[DFT (r2SCAN)] Cl at the Σ11 (113)[11̄0] symmetric tilt grain boundary in bcc W, lowest-energy site, one solute atom per 1.00 nm²: smallest Cl-W spacing around the Cl solute = 2.34 Å, Bader partial charge of the Cl impurity atom = -0.93 e, Cl solute Voronoi volume = 15.2 Å3